First-principles data

MoIrGa [I4mm] by r²SCAN → optical dielectric constant (real part, 633 nm) 8.9, imaginary dielectric function ε$_{2}$(633 nm) 35
intermetallic LaYPtAu [Amm2, orthorhombic] by r²SCAN → optical dielectric constant (real part, 633 nm) -2.7, imaginary dielectric function ε$_{2}$(633 nm) 9.8
Sb$_{3}$Te [Cmcm, orthorhombic] by r2SCAN+rVV10 → optical dielectric constant (real part, 633 nm) -30, imaginary dielectric function ε$_{2}$(633 nm) 20
intermetallic TaNiCu [P-6m2, hexagonal] by r²SCAN → optical dielectric constant (real part, 633 nm) 7.6, imaginary dielectric function ε$_{2}$(633 nm) 30
intermetallic Ta$_{4}$Nb$_{3}$Pt [P4/mmm, tetragonal] by r²SCAN → optical dielectric constant (real part, 633 nm) -5.6, imaginary dielectric function ε$_{2}$(633 nm) 27
calcium copper germanide CaCuGe [P-6m2, hexagonal] by r²SCAN → optical dielectric constant (real part, 633 nm) 4.5, imaginary dielectric function ε$_{2}$(633 nm) 12
calcium zinc silicide Ca$_{3}$Zn$_{2}$Si$_{3}$ [Cmcm, orthorhombic] by r²SCAN → optical dielectric constant (real part, 633 nm) 11, imaginary dielectric function ε$_{2}$(633 nm) 17
La$_{4}$PPdTe$_{2}$ [P2/m, monoclinic] by r2SCAN+rVV10 → optical dielectric constant (real part, 633 nm) 7.6, imaginary dielectric function ε$_{2}$(633 nm) 4.6
intermetallic Co$_{3}$Rh [P6$_{3}$/mmc, hexagonal] by r²SCAN → optical dielectric constant (real part, 633 nm) -8.3, imaginary dielectric function ε$_{2}$(633 nm) 41
intermetallic BaAu$_{6}$In$_{4}$ [P-6, hexagonal] by r²SCAN → optical dielectric constant (real part, 633 nm) -14, imaginary dielectric function ε$_{2}$(633 nm) 14
intermetallic Sr$_{2}$Pd$_{2}$ZnGa [Ibam, orthorhombic] by r²SCAN → optical dielectric constant (real part, 633 nm) -6.4, imaginary dielectric function ε$_{2}$(633 nm) 12
hafnium indium gallium phosphide Hf$_{4}$InGaP$_{2}$ [P-6m2, hexagonal] by r²SCAN → optical dielectric constant (real part, 633 nm) 4.7, imaginary dielectric function ε$_{2}$(633 nm) 19
Ca3Pd4Sn2 [C2/m] by r²SCAN → optical dielectric constant (real part, 633 nm) -6.2, imaginary dielectric function ε$_{2}$(633 nm) 9.0
intermetallic La$_{3}$ZrPd$_{12}$ [P4/mmm, tetragonal] by r²SCAN → optical dielectric constant (real part, 633 nm) 26, imaginary dielectric function ε$_{2}$(633 nm) 22
Mg5Au4Zn2 [C2/m] by r²SCAN → optical dielectric constant (real part, 633 nm) -15, imaginary dielectric function ε$_{2}$(633 nm) 20
La6CoRu [R-3] by r²SCAN → optical dielectric constant (real part, 633 nm) -3.6, imaginary dielectric function ε$_{2}$(633 nm) 20
DyRh2Ge2 [I4/mmm] by r²SCAN → optical dielectric constant (real part, 633 nm) -0.57, imaginary dielectric function ε$_{2}$(633 nm) 16
intermetallic Yb$_{5}$Pt$_{3}$ [P6$_{3}$/mcm, hexagonal] by r²SCAN → optical dielectric constant (real part, 633 nm) -0.02, imaginary dielectric function ε$_{2}$(633 nm) 22
Cu4Au5Ga [P4/mmm] by r²SCAN → optical dielectric constant (real part, 633 nm) -14, imaginary dielectric function ε$_{2}$(633 nm) 6.4
intermetallic ScHfAu$_{2}$Ga$_{2}$ [P-6m2, hexagonal] by r²SCAN → optical dielectric constant (real part, 633 nm) 3.4, imaginary dielectric function ε$_{2}$(633 nm) 24
intermetallic V$_{6}$MoAl [Amm2, orthorhombic] by r²SCAN → optical dielectric constant (real part, 633 nm) -2.8, imaginary dielectric function ε$_{2}$(633 nm) 26
intermetallic LaPt$_{2}$Al$_{3}$ [P6/mmm, hexagonal] by r²SCAN → optical dielectric constant (real part, 633 nm) -5.3, imaginary dielectric function ε$_{2}$(633 nm) 14
intermetallic U$_{2}$OsAl$_{3}$ [P6$_{3}$/mmc, hexagonal] by r²SCAN → optical dielectric constant (real part, 633 nm) 4.7, imaginary dielectric function ε$_{2}$(633 nm) 32
Zr2FeZn3 [R-3m] by r²SCAN → optical dielectric constant (real part, 633 nm) -4.9, imaginary dielectric function ε$_{2}$(633 nm) 20